First-principles data

crystal & space group & theory & remark & E$_{mix}$ (ref. Ba$_2$ZrTiO$_6$ and Sr$_2$ZrTiO$_6$, both Fm$\bar{3}$m) [meV/atom] \\
\hline
cubic ordered Ba$_{0.5}$Sr$_{0.5}$Zr$_{0.5}$Ti$_{0.5}$O$_3$ & F$\bar{4}$3m & LAK & doubtful: the cell and its end members may not have kept one structure & 5.593 \\